DFT results

When Mo(110) with adsorbed NHN is calculated with rev-vdW-DF2 (remark: this method missed its lab check), the formation energy (against NH3(g) and H2(g)) is -0.25 eV. When OH adsorbed on Ni/Si-terminated NiSi(111) precovered with 10.4 O per nm² (1.16 nm² cell) is calculated with RPBE//rev-vdW-DF2 (remark: the same calculation in rev-vdW-DF2 missed its lab check on clean surfaces; the surface itself rearranges; the layer rearranges into a lower form than its reference; the search may have missed a lower arrangement of the layer; may include a further rebuilding of the surface), the formation energy (against H2O(g) and H2(g)) is -0.99 eV and the change in adsorption energy from the clean surface (positive if weaker) is 0.09 eV. We ran DD-PBE0 on one added water molecule (whole or as two hydroxyls) in amorphous In-Ga-Zn oxide (In:Ga:Zn = 1:3:6) (at a site beside a void where it rests at charge 0 as two hydroxyls, with O bonded to Ga at 1.94 Å, Zn at 1.97 Å, Zn at 2.25 Å, and O bonded to Zn at 1.95 Å, Zn at 1.97 Å, Fermi level at the conduction band minimum, against water vapour) (remark: a learned potential made the glass; not checked against measurements, and a related check on crystals missed; without dispersion; one site in one model) and found that its formation energy (charge 0) is -0.61 eV. We ran HSE06 (relaxed in HSE06) on Cl on O's site in amorphous InGaZnO4 (cooled at 3 K/ps) (at an O site originally bonded to Zn at 2.02 Å, In at 2.07 Å, Zn at 2.10 Å, In at 2.12 Å, Fermi level at the conduction band minimum, against ½Cl2 and ½O2) (remark: a learned potential made the glass; not checked against measurements; one site in one model; the ion has left its site, so it's more like an interstitial near a neutral vacancy; includes a lasting rearrangement of the glass) and found that its formation energy (charge -1) is 3.14 eV. When adsorbed Si2 on Si-terminated tetragonal MoSi2(112) is calculated with RPBE//rev-vdW-DF2 (remark: the same calculation in rev-vdW-DF2 missed its lab check; the surface itself rearranges), the formation energy (against SiH4(g) and H2(g)) is 0.03 eV. When CCHCHCC(C)O adsorbed on Ir(111) is calculated with RPBE//rev-vdW-DF2 (remark: the same calculation in rev-vdW-DF2 missed its lab check), the formation energy (against CH4(g), H2O(g) and H2(g)) is 8.98 eV. When Sc(CH3NC(CH3)NCH2)(Me-amd) adsorbed on Al/Sc-terminated Al3Sc(111) (Me-amd: N,N'-dimethylacetamidinate) is calculated with RPBE//rev-vdW-DF2 (remark: the same calculation in rev-vdW-DF2 missed its lab check), the formation energy (against Sc(s), CH4(g), NH3(g) and H2(g)) is 8.19 eV. When H interstitial in amorphous Ga-Zn-O (Ga:Zn = 1:5) (mean over 18 sites with 2 Zn around the site, Fermi level at the conduction band minimum, against ½H2) is calculated with DFT-HSE06 (remark: a learned potential made the glass; not checked against measurements), the formation energy (charge -1, counting only the hydride at -1) is 0.51 eV. When CH3CH(CH3)NC adsorbed on Ni(111) is calculated with optB88-vdW//rev-vdW-DF2 (remark: the same calculation in rev-vdW-DF2 missed its lab check), the formation energy (against CH4(g), NH3(g) and H2(g)) is 3.03 eV. We ran optB88-vdW//rev-vdW-DF2 on CH3CH(CH3)NC(CH3)NC(CH)CH3 adsorbed on Al/Ni-terminated NiAl(110) (remark: the same calculation in rev-vdW-DF2 missed its lab check) and found that its formation energy (against CH4(g), NH3(g) and H2(g)) is 6.34 eV. When hydrogen adatom on CH3-precovered ruthenium (0001) (6.9 × 10¹⁴ CH3 per cm²) (periodic surface cell of 1.02 square nanometres) is calculated with r2SCAN+rVV10//rev-vdW-DF2 (remark: the same calculation in rev-vdW-DF2 missed its lab check on clean surfaces), the formation energy (against H2(g)) is -0.49 eV and the change in adsorption energy from the clean surface (positive if weaker) is 0.24 eV. When N(CH3)2 on the Si-terminated PtSi(011) surface (axes b < a < c) is calculated with RPBE//rev-vdW-DF2 (remark: the same calculation in rev-vdW-DF2 missed its lab check), the formation energy (against CH4(g), NH3(g) and H2(g)) is 1.41 eV. We ran optB88-vdW//rev-vdW-DF2 on Ta(N(CH3)2)5(NH) adsorbed on N-terminated ε-TaN(10-11) (remark: the same calculation in rev-vdW-DF2 missed its lab check) and found that its formation energy (against Ta(s), CH4(g), NH3(g) and H2(g)) is 4.16 eV. We ran rev-vdW-DF2 on CH3NC/RhAl(110) with mixed Al/Rh termination (remark: this method missed its lab check) and found that its formation energy (against CH4(g), NH3(g) and H2(g)) is 2.45 eV. When interstitial H near the interface of amorphous SiO2 on amorphous InGaZnO4 (model 2) (on the a-SiO2 side, 5.0 Å from interface 2, bonds: 1 O at charge +1, 1 Si at charge -1, Fermi level at the valence band maximum of a-InGaZnO4, chemical potential from H2 molecules) is calculated with DFT-HSE06 (remark: one site in one model; not checked against measurements), the formation energy (charge +1) is -2.26 eV, the formation energy (charge 0) is 3.02 eV and the formation energy (charge -1) is 4.84 eV. We ran RPBE//rev-vdW-DF2 on SiBrI2 on a C54 TiSi2(131) surface terminated by both Si and Ti atoms (indexed with a < b < c) (remark: the same calculation in rev-vdW-DF2 missed its lab check; some starts fell apart, so it may be short-lived) and found that its formation energy (against HBr(g), SiH4(g), HI(g) and H2(g)) is -3.35 eV. We ran r2SCAN+rVV10//rev-vdW-DF2 on CH3N(CH2)CH3 adsorbed on Al-terminated Al3Ti(110) (remark: the same calculation in rev-vdW-DF2 missed its lab check) and found that its formation energy (against CH4(g), NH3(g) and H2(g)) is 2.33 eV. When Rh(111) with adsorbed CCHCCHCO is calculated with rev-vdW-DF2 (remark: this method missed its lab check), the formation energy (against CH4(g), H2O(g) and H2(g)) is 5.59 eV. We ran rev-vdW-DF2 on Ru(C2H4)F4 adsorbed on Al-terminated RuAl(100) (remark: this method missed its lab check) and found that its formation energy (against Ru(s), CH4(g), HF(g) and H2(g)) is -3.16 eV. We ran DD-PBE0 on O_i in a-In-Ga-Zn-O (In:Ga:Zn = 1:1:2) (at a site where it rests at charge 0 as a peroxide ion, with O bonded to Zn at 1.96 Å, In at 2.16 Å, and O bonded to Zn at 2.00 Å, Zn at 2.25 Å, Fermi level at the conduction band minimum, against ½O2) (remark: a learned potential made the glass; not checked against measurements, and a related check on crystals missed; a single hole may be bound too weakly; one site in one model) and found that its formation energy (charge -1) is 0.13 eV. When CH/HfN(100) with mixed Hf/N termination is calculated with rev-vdW-DF2 (remark: this method missed its lab check; the program warned about an electronic state), the formation energy (against CH4(g) and H2(g)) is 2.10 eV. When a defect of charge +2 consisting of holes self-trapped as a peroxide in an amorphous oxide of indium, gallium and zinc in the atomic ratio 3:1:1 (on atoms within a few Å of an O site at the top of the valence band, originally bonded to Ga at 1.83 Å, Zn at 2.03 Å, In at 2.10 Å, Fermi level at the conduction band minimum, against the perfect film) is calculated with DFT-r2SCAN (remark: a learned potential made the glass; not checked against measurements, and a related check on crystals missed; one site in one model; the holes would rather be in the valence band), the formation energy (charge +2) is 2.68 eV. We ran HSE06 (relaxed in HSE06) on a substitutional fluorine impurity (F_O) in amorphous In-Ga-Zn-O of composition In:Ga:Zn = 1:2:1 (on a threefold O site with Ga neighbors at 1.82, 1.85 and 2.09 Å in the pristine host, Fermi energy at the conduction band edge, with respect to ½F2 and ½O2) (remark: a learned potential made the glass; not checked against measurements; one site in one model; the ion has left its site, so it's more like an interstitial near a neutral vacancy) and found that its formation energy (charge -1) is -0.14 eV. When extra H atom at an interstitial site near the amorphous Al2O3/amorphous In3GaZn2O8 interface (within amorphous In3GaZn2O8, 2.1 Å off interface 1, attached to 1 O in charge state q = +1, to 1 In and 1 Zn in charge state q = -1, electron chemical potential at the VBM of a-In3GaZn2O8, H2 molecules as reference) is calculated with DFT-r2SCAN (remark: one site in one model; not checked against measurements), the formation energy (charge -1) is 2.51 eV.